First-principles data

vapor-phase conversion of HfI4 and SiH2Cl2 into HfClI3 and SiH2ClI by exchange of ligands / ωB97M-V//ωB97X-D3(BJ) (remark: not checked against measurements) / enthalpy of activation at 298 K (singlet pathway, from separated reactants): 79.0 kJ mol⁻¹
gas-phase reaction BH2Ph → BH + C6H6 / ωB97M-V//PBE0-D3(BJ) (remark: not checked against measurements) / ΔH‡ (298 K), one step: 415.2 kJ mol⁻¹ / Gibbs free energy of activation at 298 K and 1 bar (one step): 410 kJ mol⁻¹ / Gibbs free energy of activation at 500 K and 1 bar (one step): 407 kJ mol⁻¹ / Gibbs free energy of activation at 700 K and 1 bar (one step): 404 kJ mol⁻¹
the gas-phase reaction Hf(vinyl)4 → HfH(vinyl)3 + C2H2 / r²SCAN-D4//ωB97M-V (remark: not checked against measurements; the saddle lies below the separated products) / ΔH‡ (298 K), one step: 174.0 kJ mol⁻¹
gas-phase reaction GeMe3(NHiPr) → GeMe3(NH2) + propene / CCSD(T)//PBE0-D3(BJ) (remark: not checked against measurements) / ΔH‡ (298 K), one step: 269.2 kJ mol⁻¹
gas-phase reaction Al(CH3)F2 → AlF + CH3F / ωB97M(2)//PBE0-D3(BJ) (remark: the same calculation in ωB97M-V missed its lab check on main-group barriers; the program warned about an electronic state) / enthalpy of activation at 298 K for a single step: 435.3 kJ mol⁻¹
the gas-phase reaction SiMe2(OMe)2 + H2O → SiMe2(OH)(OMe) + MeOH / PBE0-D3(BJ) (remark: not checked against measurements; the barrier from the reactants' complex may be much higher) / one-step activation enthalpy at 298 K relative to the separated reactants: 99.6 kJ mol⁻¹ / activation entropy ΔS‡ at 298 K and 1 bar, elementary step, referenced to the isolated reactants: -167 J/(mol K)
gas-phase ligand exchange Nb((CH3)3CN)(N(CH3)2)3 + SiH2Cl2 → Nb((CH3)3CN)(N(CH3)2)2Cl + SiH2ClN(CH3)2 / PW6B95-D3(BJ)//ωB97X-D3(BJ) (remark: not checked against measurements) / enthalpy of activation at 298 K (singlet pathway, from separated reactants): -8.6 kJ mol⁻¹
gas-phase reaction TeH(OtBu) → Te + tBuOH / r²SCAN-D4//PBE0-D3(BJ) (remark: not checked against measurements; the products need a change of spin) / ΔH‡ (298 K), one step: 146.1 kJ mol⁻¹
gas-phase reaction TiEt4 + H2O → TiEt3(OH) + C2H6 / ωB97M-V//PBE0-D3(BJ) (remark: not checked against measurements; the barrier from the reactants' complex may be much higher) / one-step activation enthalpy at 298 K relative to the separated reactants: 9.7 kJ mol⁻¹ / Δ‡G (one step, 298 K, 1 bar, from separated reactants): 65 kJ mol⁻¹ / Δ‡G (one step, 500 K, 1 bar, from separated reactants): 100 kJ mol⁻¹ / Δ‡G (one step, 700 K, 1 bar, from separated reactants): 136 kJ mol⁻¹
H + Zn(CH3)2 → H2 + Zn(CH2)(CH3) (abstraction, gas phase) / PW6B95-D3(BJ)//ωB97X-D3(BJ) (remark: the same calculation in ωB97M-V missed its lab check on activation energies) / H(TS) − H(separated reactants) at 298 K on the doublet (S = 1/2) surface: 25.2 kJ mol⁻¹
vapor-phase conversion of IrCl(CO)3 and Zn(C2H5)2 into Ir(C2H5)(CO)3 and Zn(C2H5)Cl by exchange of ligands / r²SCAN-D4//ωB97X-D3(BJ) (remark: not checked against measurements) / enthalpy of activation at 298 K (singlet pathway, from separated reactants): -26.1 kJ mol⁻¹
gas-phase reaction InMe2Et → InHMe2 + C2H4 / r²SCAN-D4//PBE0-D3(BJ) (remark: not checked against measurements) / ΔH‡ (298 K), one step: 132.9 kJ mol⁻¹
the gas-phase reaction HfCl4 + H2O → HfCl3(OH) + HCl / CCSD(T)//PBE0-D3(BJ) (remark: not checked against measurements; the barrier from the reactants' complex may be much higher) / one-step activation enthalpy at 298 K relative to the separated reactants: 14.3 kJ mol⁻¹
gas-phase protolysis Ir(MeCp)(chd) + HCOOH → Ir(HCOO)(chd) + MeCpH, MeCpH: 1-methylcyclopentadiene, chd: 1,3-cyclohexadiene / PW6B95-D3(BJ)//ωB97X-D3(BJ) (remark: the same calculation in ωB97M-V missed its lab check on activation energies) / enthalpy of activation at 298 K (singlet pathway, from separated reactants): 139.7 kJ mol⁻¹
the gas-phase abstraction MoI4 + SiH3 → MoI3 + SiH3I / ωB97M-V//ωB97X-D3(BJ) (remark: this method missed its lab check on activation energies) / activation enthalpy ΔH‡ at 298 K (quartet pathway, relative to isolated reactants): -81.4 kJ mol⁻¹
gas-phase reaction GaI3 + H2S → GaI2(SH) + HI / PBE0-D3(BJ) (remark: not checked against measurements; the saddle lies below the separated products; the barrier from the reactants' complex may be much higher) / one-step activation enthalpy at 298 K relative to the separated reactants: 20.2 kJ mol⁻¹ / activation entropy ΔS‡ at 298 K and 1 bar, elementary step, referenced to the isolated reactants: -143 J/(mol K)